First-principles data

HSE gives Rb3CrH6 (space group Fm-3m) a calculated largest gap near E_F of 4.571 eV, a calculated energy of the lowest unoccupied state relative to the highest occupied state of 4.571 eV and a largest atomic spin magnetic moment of 2.997 Bohr magnetons.